DFT (r2SCAN) gives linzhiite (iron disilicide) (remark: the magnetic order is undecided) a largest atomic magnetic moment of 0.18 μB, a μ_0M_s of 0.05 T, an absolute spin polarisation at the Fermi level of 73 % and a lowest energy among non-FM spin configurations, referenced to FM of 0.0 meV per magnetic atom. DFT (r2SCAN) predicts that the (01-18) facet of Zr₂BN [#166] has a surface energy of 1.79 J m-2. DFT (r2SCAN) gives the V_{O}[0] defect in pyrochlore yttrium dititanate (O-rich) an E_form of 5.53 eV. r²SCAN+rVV10 gives Ba₂(PO₄)I [#57] a magnetic moment per atom of 0.00 μB/atom. DFT (r2SCAN) predicts that NaNiSi2O6 [C2/c] has a formation energy of -2.36 eV atom⁻¹. r²SCAN+rVV10 gives the (0001) facet of NaTlSr₃O₄ [#166] an ionisation energy of 5.46 eV. r²SCAN+U predicts that the (0 0 1) facet of NiAl₅O₉ [#9] (remark: may be polar) has a surface energy of 1.82 J m-2. r²SCAN+U predicts that Fe7In(P2O7)4 [P1] has a formation energy of -2.20 eV atom⁻¹. DFT (r2SCAN) predicts that Nb₄O₉(O₂) [#1] has a theoretical density of 5.18 g/cm^3, an energy relative to competing phases of 117 meV per atom and a cohesive energy per atom of 6.38 eV atom⁻¹. DFT (PBEsol) predicts that CsTi₄W₆In₄ [#123] has a formation energy of -0.04 eV atom⁻¹. DFT (r2SCAN) gives Ca₃Nb₄O₁₂F₂ [#15] a theoretical density of 4.51 g/cm^3, an energy relative to competing phases of 4 meV per atom and a cohesive energy per atom of 6.51 eV atom⁻¹. DFT (r2SCAN) predicts that RbNa₂Th₆Mg₈P₈N₆H [#139] has a theoretical density of 5.34 g/cm^3, an energy relative to competing phases of -8 meV per atom and a cohesive energy per atom of 4.72 eV atom⁻¹.